DFT results

Task: estimate the r2SCAN result for orthorhombic BaTm₂O₄ (Pnma).
Answer: rms displacement along one axis at 298 K (Ba) 0.076 Å, rms displacement along one axis at 298 K (Tm) 0.063 Å and rms displacement along one axis at 298 K (O) 0.078 Å

Q: What does r²SCAN+rVV10 give for monoclinic ZrTeSe₄ (P2/m)?
A: The rms displacement along one axis at 298 K (Zr) is 0.114 Å, the rms displacement along one axis at 298 K (Te) is 0.130 Å and the rms displacement along one axis at 298 K (Se) is 0.105 Å.